Simulation summary

α-quartz SiO2, substitutional P impurity at the O site, spin magnetic moments of 1 and 2 μB in charge states +2 and +1, respectively, metastable in charge state +2 / r2SCAN meta-GGA (remark: it has rearranged away from the named sites; the spin is unsure; a lower electronic state was found; one vibration describes it poorly; such values missed their lab check) / ħΩ (charge +2, +2/+1 configuration coordinate): 40 meV / Huang–Rhys factor for lattice relaxation after the charge-state change +2 → +1, evaluated in charge state +1: 160 / ħΩ (charge +1, +2/+1 configuration coordinate): 16 meV / emission FWHM at 0 K for electron capture in charge state +2: 0.65 eV